Calculated properties

KRbLaYTe2S2 (P2/m) | r²SCAN | energy of formation: -1.91 eV/atom
ZrCuSi (P-6m2, no. 187) | rev-vdW-DF2 | theoretical band gap: 0.00 eV
Al4N3P (Cm) | PET-OMat-S (machine-learned potential) (remark: without LO-TO splitting) | top optical phonon: 629 cm-1
Y₂BiO₂ (I4/mmm, no. 139), +1.2% biaxial strain in the (100) plane | r²SCAN | volume: 20.4 Å³/atom
Ge2Si5C (Pmm2) | r²SCAN (remark: without LO-TO splitting) | top optical phonon: 715 cm-1
RhAl3S6 (R-3), +0.8% uniaxial strain along [0001] | LDA | energy relative to the unstrained cell: 0.317 meV/atom | uniaxial stress, positive in tension: 0.772 GPa
scandium vanadate (ScVO₄) (P2/c, no. 13) | r²SCAN | lattice constant a: 4.750 Å | lattice constant b: 5.250 Å | lattice constant c: 4.947 Å | density: 4.337 g/cm³ | mean distance to the nearest neighbour: 1.822 Å | β of the conventional cell: 96.96 °; vs lab value: ScVO4 (I41/amd): density 3600 kg/m³
YScCu₂Ga₂ (P-3m1, no. 164) | r2SCAN+D3(BJ)-ATM | density of states within about 0.2 eV of the Fermi level: 0.381 states/eV per atom
Cu3Ni3Sn2 (Fmmm) | HSE | theoretical band gap: 0.00 eV
LiAlS2 (P3m1) | PET-OMat-S+D3(BJ) (machine-learned potential) | elastic constant C11: 141.2 GPa | elastic constant C12: 46.05 GPa | elastic constant C13: 27.16 GPa | elastic constant C33: 120.5 GPa | elastic constant C44: -3.00 GPa
NiAuSn4 (P4/mmm) | r²SCAN | density: 8.912 g/cm³ | mean distance to the nearest neighbour: 2.763 Å | lattice constant a: 4.529 Å | lattice constant c: 6.634 Å | mean distance from the Ni site to its 8 nearest neighbours: 2.740 Å
calcium fluoride (CaF₂) (Fm-3m, no. 225) | HSE | theoretical band gap: 9.34 eV; vs lab value: band gap 12.0 eV (approximate value)